{"formula": "Rh6Sn4B", "sg": "P6_3/mmc, No. 194", "xc": "DFT-r2SCAN", "G-modulus [GPa]": 77, "tensile modulus [GPa]": 200}
{"formula": "Tb2RhIr", "sg": "Fm-3m, No. 225", "xc": "DFT-r2SCAN", "theoretical density [g/cm³]": 12.75, "energy above the convex hull of competing phases [meV per atom]": -9, "N(E_F) [per eV per atom]": 0.36}
{"formula": "(100)-oriented V6AlGe surface", "sg": "P4/mmm, No. 123", "xc": "DFT-r2SCAN", "γ_surf [J m⁻²]": 2.2}
{"formula": "Ca3MnO4", "sg": "C2/m", "case": "(31-1) surface", "xc": "r2SCAN+U", "γ_surf [J m⁻²]": 0.8}